Computed values

* tetragonal MgCdSi₂P₄ (space group No. 82): r2SCAN meta-GGA high-frequency relative permittivity used in polaron modelling 8.64, total (electronic + ionic) dielectric constant used for polaron modeling 11.0, ⟨ħω_LO⟩ 48 meV
* tetragonal CuSn₂Sb₃ (space group No. 119): r²SCAN+rVV10 magnetic moment 0.00 μ_B/atom